Computed values

With r²SCAN, we obtain for an O atom (bonded to 3 In and 1 Ga; 3.33 Å from the defect) at an O vacancy holding two H (charge +2; as one H on metal and a hydroxyl; the missing O was bonded to 3 Ga; nearest metals Ga at 1.9 Å, Ga at 2.0 Å, Ga at 2.4 Å, In at 3.3 Å and Ga at 3.3 Å) in amorphous ternary oxide containing indium and gallium in a mole ratio of 1 to 1 (remark: not checked against measurements; a learned potential made the glass; without the cell's charged background, about 0.2 eV higher per unit of positive charge; with the core hole its sign may differ) an O 1s BE shift (initial state only) vs. mean O BE of the defect-free film of 0.75 eV and an initial-state chemical shift of the O 1s XPS binding energy from the same atom's defect-free value of 0.11 eV. Calculations on an O atom (bonded to 1 Ga and 2 Zn; 1.75 Å from the defect) at an O vacancy holding two H (charge +2; as one H on metal and a hydroxyl; the missing O was bonded to 2 Ga and 1 Zn; nearest metals Ga at 1.7 Å, Zn at 2.1 Å, Ga at 2.9 Å, Ga at 3.1 Å and Zn at 3.3 Å) in amorphous In-Ga-Zn oxide (In:Ga:Zn = 1:2:1) with r²SCAN (remark: not checked against measurements; a learned potential made the glass; includes a lasting rearrangement of the glass; without the cell's charged background, about 0.2 eV higher per unit of positive charge; with the core hole its sign may differ) yield an O 1s BE shift (initial state only) vs. mean O BE of the defect-free film of -0.09 eV and an initial-state chemical shift of the O 1s XPS binding energy from the same atom's defect-free value of 0.34 eV. Calculations on an O atom (bonded to 1 In, 2 Ga and 1 Zn; to 1 In, 1 Ga and 1 Zn without the defect; 2.67 Å from the defect) at an O vacancy with one H 4.0 Å away (charge +1; as H on metal; the missing O was bonded to 1 In and 2 Zn; the metals nearest to the vacant site are Zn at 1.8 Å, In at 2.2 Å, Zn at 2.3 Å, In at 2.8 Å and Ga at 3.1 Å) in amorphous InGaZnO4 (cooled at 270 K/ps) with r²SCAN (remark: not checked against measurements; a learned potential made the glass; includes a lasting rearrangement of the glass; without the cell's charged background, about 0.2 eV higher per unit of positive charge; with the core hole its sign may differ) yield an O 1s BE shift (initial state only) vs. mean O BE of the defect-free film of 0.18 eV and an initial-state chemical shift of the O 1s XPS binding energy from the same atom's defect-free value of -0.04 eV. With r²SCAN, we obtain for an O atom (bonded to 1 In and 2 Ga; 3.08 Å from the defect) at interstitial H (charge -1; as H on metal; nearest metals In at 1.9 Å, In at 2.0 Å, Ga at 2.7 Å, In at 3.2 Å and In at 3.2 Å) in amorphous ternary oxide containing indium and gallium in a mole ratio of 3 to 1 (remark: not checked against measurements; a learned potential made the glass; usually not the lowest form at this charge; includes a lasting rearrangement of the glass; without the cell's charged background, about 0.2 eV higher per unit of positive charge; with the core hole its sign may differ) an O 1s BE shift (initial state only) vs. mean O BE of the defect-free film of 0.33 eV and an initial-state chemical shift of the O 1s XPS binding energy from the same atom's defect-free value of 0.03 eV. Calculations on an O atom (bonded to 3 In and 1 Ga; 3.35 Å from the defect) at an O vacancy (charge 0; the missing O was bonded to 3 In; nearest metals In at 1.6 Å, In at 1.9 Å, In at 2.3 Å, In at 3.3 Å and In at 3.5 Å) in amorphous ternary oxide containing indium and gallium in a mole ratio of 2 to 1 with r²SCAN (remark: not checked against measurements; a learned potential made the glass; with the core hole its sign may differ) yield an O 1s BE shift (initial state only) vs. mean O BE of the defect-free film of -0.04 eV and an initial-state chemical shift of the O 1s XPS binding energy from the same atom's defect-free value of -0.02 eV. With r²SCAN, we obtain for an O atom (bonded to 1 In and 3 Zn; 2.53 Å from the defect) at an O vacancy holding one H (charge -1; as H on metal; the missing O was bonded to 2 In and 2 Zn; nearest metals Zn at 1.5 Å, In at 1.7 Å, Zn at 2.1 Å, In at 2.5 Å and In at 3.5 Å) in amorphous indium gallium zinc oxide with an atomic ratio of In:Ga:Zn = 2:1:3 (remark: not checked against measurements; a learned potential made the glass; it may ionize in a larger cell; metals trap two of the electrons, and in HSE06 such forms are almost never as stable as charge +1; without the cell's charged background, about 0.2 eV higher per unit of positive charge; with the core hole its sign may differ) an O 1s BE shift (initial state only) vs. mean O BE of the defect-free film of 0.37 eV and an initial-state chemical shift of the O 1s XPS binding energy from the same atom's defect-free value of 0.00 eV. Calculations on an O atom (bonded to 3 In and 1 Zn; 3.36 Å from the defect) at an O vacancy (charge +2; the missing O was bonded to 3 In; nearest metals In at 1.9 Å, In at 2.0 Å, In at 2.2 Å, In at 3.7 Å and In at 3.9 Å) in amorphous In-Zn oxide (In:Zn = 5:1) with r²SCAN (remark: not checked against measurements; a learned potential made the glass; without the cell's charged background, about 0.2 eV higher per unit of positive charge; with the core hole its sign may differ) yield an O 1s BE shift (initial state only) vs. mean O BE of the defect-free film of 0.69 eV and an initial-state chemical shift of the O 1s XPS binding energy from the same atom's defect-free value of 0.00 eV. With r²SCAN, we obtain for an O atom (bonded to 2 In and 2 Zn; 3.24 Å from the defect) at an O vacancy (charge 0; the missing O was bonded to 1 In and 2 Zn; nearest metals Zn at 1.6 Å, Zn at 1.6 Å, In at 2.1 Å, Zn at 2.8 Å and In at 3.0 Å) in amorphous indium gallium zinc oxide with an atomic ratio of In:Ga:Zn = 1:1:2 (remark: not checked against measurements; a learned potential made the glass; with the core hole its sign may differ) an O 1s BE shift (initial state only) vs. mean O BE of the defect-free film of 0.01 eV and an initial-state chemical shift of the O 1s XPS binding energy from the same atom's defect-free value of 0.01 eV. Calculations on an O atom (neighbours Ga at 1.85 Å (which has 4 O), Ga at 1.92 Å (5 O), Ga at 2.09 Å (5 O); 3.06 Å from the defect) at an O vacancy holding one H (charge +1; as H on metal; the missing O was bonded to 1 In, 1 Ga and 1 Zn; nearest metals Ga at 1.9 Å, In at 2.2 Å, Zn at 2.2 Å, Ga at 3.4 Å and Ga at 3.6 Å) in amorphous indium gallium zinc oxide with an atomic ratio of In:Ga:Zn = 1:4:1 with r²SCAN (remark: not checked against measurements; a learned potential made the glass; without the cell's charged background, about 0.2 eV higher per unit of positive charge; with the core hole its sign may differ) yield an O 1s BE shift (initial state only) vs. mean O BE of the defect-free film of 0.34 eV and an initial-state chemical shift of the O 1s XPS binding energy from the same atom's defect-free value of 0.50 eV. Calculations on an O atom (neighbours Ga at 1.87 Å (which has 5 O), In at 2.11 Å (6 O), In at 2.12 Å (6 O)) in amorphous indium gallium zinc oxide with an atomic ratio of In:Ga:Zn = 3:2:1 (defect-free, quenched sample 7) with r²SCAN (remark: not checked against measurements; a learned potential made the glass) yield an O 1s BE shift (initial state only) vs. mean O BE of the defect-free film of -0.39 eV. With r²SCAN, we obtain for an O atom (bonded to 3 In; 2.97 Å from the defect) at an O vacancy (charge 0; the missing O was bonded to 2 In and 1 Ga; nearest metals Ga at 1.6 Å, In at 1.8 Å, In at 2.5 Å, In at 3.3 Å and In at 3.5 Å) in amorphous indium gallium zinc oxide with an atomic ratio of In:Ga:Zn = 4:1:1 (remark: not checked against measurements; a learned potential made the glass; with the core hole its sign may differ) an O 1s BE shift (initial state only) vs. mean O BE of the defect-free film of -0.19 eV and an initial-state chemical shift of the O 1s XPS binding energy from the same atom's defect-free value of 0.06 eV. Calculations on an O atom (bonded to 3 Ga; 2.99 Å from the defect) at an O vacancy (charge 0; the missing O was bonded to 3 Ga; nearest metals Ga at 1.4 Å, Ga at 1.6 Å, Ga at 2.8 Å, Ga at 3.2 Å and Ga at 3.4 Å) in amorphous In-Ga oxide (In:Ga = 1:5) with r²SCAN (remark: not checked against measurements; a learned potential made the glass; with the core hole its sign may differ) yield an O 1s BE shift (initial state only) vs. mean O BE of the defect-free film of 0.43 eV and an initial-state chemical shift of the O 1s XPS binding energy from the same atom's defect-free value of 0.12 eV. With r²SCAN, we obtain for an O atom (bonded to 1 Ga and 3 Zn; 3.13 Å from the defect) at an O vacancy holding one H (charge +1; as H on metal; the missing O was bonded to 1 Ga and 3 Zn; nearest metals Zn at 1.9 Å, Zn at 1.9 Å, Ga at 2.0 Å, Zn at 2.4 Å and Zn at 3.7 Å) in amorphous ternary oxide containing gallium and zinc in a mole ratio of 1 to 1 (remark: not checked against measurements; a learned potential made the glass; without the cell's charged background, about 0.2 eV higher per unit of positive charge; with the core hole its sign may differ) an O 1s BE shift (initial state only) vs. mean O BE of the defect-free film of 0.28 eV and an initial-state chemical shift of the O 1s XPS binding energy from the same atom's defect-free value of 0.22 eV. Calculations on an O atom (bonded to 2 In and 1 Ga; 2.60 Å from the defect) at an O vacancy holding one H (charge -1; as H on metal; the missing O was bonded to 1 In and 2 Ga; nearest metals In at 1.8 Å, Ga at 1.8 Å, Ga at 2.4 Å, Zn at 2.8 Å and In at 2.9 Å) in amorphous indium gallium zinc oxide with an atomic ratio of In:Ga:Zn = 2:3:1 with r²SCAN (remark: not checked against measurements; a learned potential made the glass; metals trap two of the electrons, and in HSE06 such forms are almost never as stable as charge +1; without the cell's charged background, about 0.2 eV higher per unit of positive charge; with the core hole its sign may differ) yield an O 1s BE shift (initial state only) vs. mean O BE of the defect-free film of 0.13 eV and an initial-state chemical shift of the O 1s XPS binding energy from the same atom's defect-free value of -0.29 eV. With r²SCAN, we obtain for an O atom (bonded to 1 Ga and 2 Zn; 3.03 Å from the defect) at an O vacancy (charge +2; the missing O was bonded to 1 Ga and 2 Zn; nearest metals Zn at 1.8 Å, Zn at 1.8 Å, Ga at 2.9 Å, Zn at 3.1 Å and Zn at 3.5 Å) in amorphous ternary oxide containing gallium and zinc in a mole ratio of 1 to 5 (remark: not checked against measurements; a learned potential made the glass; without the cell's charged background, about 0.2 eV higher per unit of positive charge; with the core hole its sign may differ) an O 1s BE shift (initial state only) vs. mean O BE of the defect-free film of -0.34 eV and an initial-state chemical shift of the O 1s XPS binding energy from the same atom's defect-free value of 0.13 eV. Calculations on an O atom (bonded to 1 Ga and 3 Zn; 3.07 Å from the defect) at an O vacancy holding one H (charge -1; as H on metal; the missing O was bonded to 1 In, 1 Ga and 1 Zn; nearest metals Zn at 1.5 Å, In at 2.1 Å, Ga at 2.5 Å, Zn at 3.3 Å and Zn at 3.4 Å) in amorphous indium gallium zinc oxide with an atomic ratio of In:Ga:Zn = 5:1:3 with r²SCAN (remark: not checked against measurements; a learned potential made the glass; it may ionize in a larger cell; metals trap two of the electrons, and in HSE06 such forms are almost never as stable as charge +1; without the cell's charged background, about 0.2 eV higher per unit of positive charge; with the core hole its sign may differ) yield an O 1s BE shift (initial state only) vs. mean O BE of the defect-free film of 0.38 eV and an initial-state chemical shift of the O 1s XPS binding energy from the same atom's defect-free value of 0.04 eV. Calculations on an O atom (bonded to 1 Ga and 2 Zn; 3.22 Å from the defect) at an O vacancy holding one H (charge +1; as H on metal; the missing O was bonded to 1 Ga and 3 Zn; nearest metals Zn at 1.8 Å, Zn at 1.8 Å, Zn at 2.7 Å, Zn at 2.9 Å and Ga at 2.9 Å) in amorphous indium gallium zinc oxide with an atomic ratio of In:Ga:Zn = 1:3:6 with r²SCAN (remark: not checked against measurements; a learned potential made the glass; includes a lasting rearrangement of the glass; without the cell's charged background, about 0.2 eV higher per unit of positive charge; with the core hole its sign may differ) yield an O 1s BE shift (initial state only) vs. mean O BE of the defect-free film of -0.37 eV and an initial-state chemical shift of the O 1s XPS binding energy from the same atom's defect-free value of -0.14 eV. Calculations on an O atom (bonded to 1 Ga and 2 Zn; 3.36 Å from the defect) at an O vacancy holding one H (charge +1; as H on metal; the missing O was bonded to 3 Ga; nearest metals Ga at 1.8 Å, Ga at 1.9 Å, Ga at 2.5 Å, Zn at 3.4 Å and Zn at 3.6 Å) in amorphous ternary oxide containing gallium and zinc in a mole ratio of 1 to 2 with r²SCAN (remark: not checked against measurements; a learned potential made the glass; includes a lasting rearrangement of the glass; without the cell's charged background, about 0.2 eV higher per unit of positive charge; with the core hole its sign may differ) yield an O 1s BE shift (initial state only) vs. mean O BE of the defect-free film of -0.06 eV and an initial-state chemical shift of the O 1s XPS binding energy from the same atom's defect-free value of -0.16 eV. With r²SCAN, we obtain for an O atom (bonded to 3 Ga; 3.49 Å from the defect) at interstitial H (charge -1; as H on metal; nearest metals Ga at 1.5 Å, Ga at 2.6 Å, Ga at 3.4 Å, Ga at 3.4 Å and Ga at 3.5 Å) in amorphous Ga2O3 (a-Ga2O3) (remark: not checked against measurements; a learned potential made the glass; usually not the lowest form at this charge; without the cell's charged background, about 0.2 eV higher per unit of positive charge; with the core hole its sign may differ) an O 1s BE shift (initial state only) vs. mean O BE of the defect-free film of 0.37 eV and an initial-state chemical shift of the O 1s XPS binding energy from the same atom's defect-free value of 0.00 eV. With r²SCAN, we obtain for an O atom (bonded to 1 In and 2 Ga; 3.52 Å from the defect) at interstitial H (charge -1; as H on metal; nearest metals Ga at 1.5 Å, Ga at 2.5 Å, Ga at 3.0 Å, Ga at 3.1 Å and Ga at 3.3 Å) in amorphous ternary oxide containing indium and gallium in a mole ratio of 1 to 2 (remark: not checked against measurements; a learned potential made the glass; usually not the lowest form at this charge; without the cell's charged background, about 0.2 eV higher per unit of positive charge; with the core hole its sign may differ) an O 1s BE shift (initial state only) vs. mean O BE of the defect-free film of -0.35 eV and an initial-state chemical shift of the O 1s XPS binding energy from the same atom's defect-free value of -0.02 eV. Calculations on an O atom (bonded to 2 Ga and 1 Zn; 3.52 Å from the defect) at interstitial H (charge -1; as a hydroxyl; nearest metals Zn at 2.3 Å, Ga at 2.5 Å, Ga at 3.1 Å, Zn at 3.4 Å and Ga at 3.4 Å) in amorphous ternary oxide containing gallium and zinc in a mole ratio of 2 to 1 with r²SCAN (remark: not checked against measurements; a learned potential made the glass; metals trap two of the electrons; without the cell's charged background, about 0.2 eV higher per unit of positive charge; with the core hole its sign may differ) yield an O 1s BE shift (initial state only) vs. mean O BE of the defect-free film of 0.10 eV and an initial-state chemical shift of the O 1s XPS binding energy from the same atom's defect-free value of -0.05 eV. With r²SCAN, we obtain for an O atom (bonded to 3 In; 3.59 Å from the defect) at an O vacancy holding two H (charge +2; as one H on metal and a hydroxyl; the missing O was bonded to 1 In, 2 Ga and 1 Zn; nearest metals Ga at 1.7 Å, Zn at 2.0 Å, In at 2.2 Å, Ga at 2.9 Å and In at 3.8 Å) in amorphous In-Ga-Zn oxide (In:Ga:Zn = 2:1:1) (remark: not checked against measurements; a learned potential made the glass; without the cell's charged background, about 0.2 eV higher per unit of positive charge; with the core hole its sign may differ) an O 1s BE shift (initial state only) vs. mean O BE of the defect-free film of -0.31 eV and an initial-state chemical shift of the O 1s XPS binding energy from the same atom's defect-free value of 0.13 eV. With r²SCAN, we obtain for an O atom (bonded to 3 In and 1 Zn; 2.92 Å from the defect) at interstitial H (charge +1; as a hydroxyl; nearest metals Zn at 2.3 Å, Zn at 2.5 Å, In at 2.8 Å, In at 2.8 Å and In at 3.0 Å) in amorphous ternary oxide containing indium and zinc in a mole ratio of 1 to 3 (remark: not checked against measurements; a learned potential made the glass; includes a lasting rearrangement of the glass; without the cell's charged background, about 0.2 eV higher per unit of positive charge; with the core hole its sign may differ) an O 1s BE shift (initial state only) vs. mean O BE of the defect-free film of 0.24 eV and an initial-state chemical shift of the O 1s XPS binding energy from the same atom's defect-free value of 0.15 eV. With r²SCAN, we obtain for an O atom (bonded to 3 In and 1 Zn; 2.96 Å from the defect) at interstitial H (charge -1; as H on metal; nearest metals Zn at 1.6 Å, Zn at 2.4 Å, In at 2.7 Å, In at 3.3 Å and In at 3.4 Å) in amorphous In-Zn oxide (In:Zn = 2:1) (remark: not checked against measurements; a learned potential made the glass; usually not the lowest form at this charge; without the cell's charged background, about 0.2 eV higher per unit of positive charge; with the core hole its sign may differ) an O 1s BE shift (initial state only) vs. mean O BE of the defect-free film of 0.10 eV and an initial-state chemical shift of the O 1s XPS binding energy from the same atom's defect-free value of -0.08 eV. With r²SCAN, we obtain for an O atom (bonded to 1 In and 3 Zn; 3.52 Å from the defect) at an O vacancy (charge +2; the missing O was bonded to 1 In and 3 Zn; nearest metals Zn at 2.0 Å, Zn at 2.1 Å, Zn at 2.5 Å, In at 2.8 Å and In at 2.9 Å) in amorphous ternary oxide containing indium and zinc in a mole ratio of 1 to 2 (remark: not checked against measurements; a learned potential made the glass; includes a lasting rearrangement of the glass; without the cell's charged background, about 0.2 eV higher per unit of positive charge; with the core hole its sign may differ) an O 1s BE shift (initial state only) vs. mean O BE of the defect-free film of 0.72 eV and an initial-state chemical shift of the O 1s XPS binding energy from the same atom's defect-free value of 0.30 eV. With r²SCAN, we obtain for an O atom (bonded to 1 In and 2 Ga; 3.37 Å from the defect) at interstitial H (charge +1; as a hydroxyl; nearest metals In at 2.5 Å, Ga at 2.6 Å, Zn at 2.6 Å, In at 2.6 Å and In at 2.7 Å) in amorphous indium gallium zinc oxide with an atomic ratio of In:Ga:Zn = 3:1:1 (remark: not checked against measurements; a learned potential made the glass; without the cell's charged background, about 0.2 eV higher per unit of positive charge; with the core hole its sign may differ) an O 1s BE shift (initial state only) vs. mean O BE of the defect-free film of 0.07 eV and an initial-state chemical shift of the O 1s XPS binding energy from the same atom's defect-free value of 0.23 eV. Calculations on an O atom (bonded to 4 Zn; 3.87 Å from the defect) at interstitial H (charge -1; as H on metal; nearest metals Zn at 1.6 Å, Zn at 1.7 Å, In at 3.1 Å, In at 3.4 Å and Zn at 3.4 Å) in amorphous indium gallium zinc oxide with an atomic ratio of In:Ga:Zn = 5:1:6 with r²SCAN (remark: not checked against measurements; a learned potential made the glass; usually not the lowest form at this charge; includes a lasting rearrangement of the glass; without the cell's charged background, about 0.2 eV higher per unit of positive charge; with the core hole its sign may differ) yield an O 1s BE shift (initial state only) vs. mean O BE of the defect-free film of -0.41 eV and an initial-state chemical shift of the O 1s XPS binding energy from the same atom's defect-free value of -0.03 eV. With r²SCAN, we obtain for an O atom (bonded to 1 In and 3 Zn; 3.03 Å from the defect) at interstitial H (charge -1; as H on metal; nearest metals Zn at 1.7 Å, Zn at 1.7 Å, Zn at 1.9 Å, Zn at 3.1 Å and Zn at 3.2 Å) in amorphous ternary oxide containing indium and zinc in a mole ratio of 1 to 5 (remark: not checked against measurements; a learned potential made the glass; usually not the lowest form at this charge; without the cell's charged background, about 0.2 eV higher per unit of positive charge; with the core hole its sign may differ) an O 1s BE shift (initial state only) vs. mean O BE of the defect-free film of 0.12 eV and an initial-state chemical shift of the O 1s XPS binding energy from the same atom's defect-free value of 0.20 eV. With r²SCAN, we obtain for an O atom (bonded to 3 In and 1 Zn; 2.60 Å from the defect) at interstitial H (charge -1; as a hydroxyl; nearest metals Zn at 2.6 Å, In at 2.8 Å, Ga at 2.8 Å, In at 2.8 Å and Zn at 2.9 Å) in amorphous indium gallium zinc oxide with an atomic ratio of In:Ga:Zn = 3:1:2 (remark: not checked against measurements; a learned potential made the glass; it may ionize in a larger cell; metals trap two of the electrons, and in HSE06 such forms are almost never as stable as charge +1; without the cell's charged background, about 0.2 eV higher per unit of positive charge; with the core hole its sign may differ) an O 1s BE shift (initial state only) vs. mean O BE of the defect-free film of -0.48 eV and an initial-state chemical shift of the O 1s XPS binding energy from the same atom's defect-free value of -0.25 eV. Calculations on an O atom (bonded to 2 In and 2 Zn; 2.77 Å from the defect) at an O vacancy with one H 2.0 Å away (charge -1; as H on metal; the missing O was bonded to 1 In and 3 Zn; the metals nearest to the vacant site are In at 1.6 Å, Zn at 1.9 Å, Zn at 2.1 Å, Zn at 2.6 Å and Zn at 3.3 Å) in amorphous ternary oxide containing indium and zinc in a mole ratio of 1 to 1 with r²SCAN (remark: not checked against measurements; a learned potential made the glass; it may ionize in a larger cell; metals trap two of the electrons, and in HSE06 such forms are almost never as stable as charge +1; without the cell's charged background, about 0.2 eV higher per unit of positive charge; with the core hole its sign may differ) yield an O 1s BE shift (initial state only) vs. mean O BE of the defect-free film of -0.09 eV and an initial-state chemical shift of the O 1s XPS binding energy from the same atom's defect-free value of 0.13 eV. Calculations on an O atom (bonded to 1 In and 3 Zn; 3.59 Å from the defect) at an O vacancy (charge +2; the missing O was bonded to 1 In, 1 Ga and 1 Zn; nearest metals Zn at 2.7 Å, Zn at 2.7 Å, Ga at 2.8 Å, In at 3.1 Å and Ga at 3.6 Å) in amorphous indium gallium zinc oxide with an atomic ratio of In:Ga:Zn = 2:1:2 with r²SCAN (remark: not checked against measurements; a learned potential made the glass; includes a lasting rearrangement of the glass; without the cell's charged background, about 0.2 eV higher per unit of positive charge; with the core hole its sign may differ) yield an O 1s BE shift (initial state only) vs. mean O BE of the defect-free film of 0.07 eV and an initial-state chemical shift of the O 1s XPS binding energy from the same atom's defect-free value of -0.04 eV. Calculations on an O atom (bonded to 4 Zn; 3.74 Å from the defect) at an O vacancy holding one H (charge +1; as H on metal; the missing O was bonded to 1 Ga and 2 Zn; nearest metals Ga at 1.8 Å, Zn at 2.1 Å, Zn at 2.8 Å, Zn at 3.2 Å and Zn at 3.3 Å) in amorphous indium gallium zinc oxide with an atomic ratio of In:Ga:Zn = 1:1:4 with r²SCAN (remark: not checked against measurements; a learned potential made the glass; without the cell's charged background, about 0.2 eV higher per unit of positive charge; with the core hole its sign may differ) yield an O 1s BE shift (initial state only) vs. mean O BE of the defect-free film of -0.43 eV and an initial-state chemical shift of the O 1s XPS binding energy from the same atom's defect-free value of 0.04 eV.